With r²SCAN with HSE06's shift, we obtain for amorphous TiO2-HfO2-Al2O3 (molar ratio 66.7:27.5:5.8) (remark: a learned potential made the glass) a calculated optical band gap (Tauc) of 4.13 eV and a refractive index at 633 nm of 2.244. With r²SCAN with HSE06's shift, we obtain for amorphous Mg45Hf31Zr24 oxide (remark: a learned potential made the glass) a calculated optical band gap (Tauc) of 5.55 eV and a refractive index at 633 nm of 1.962.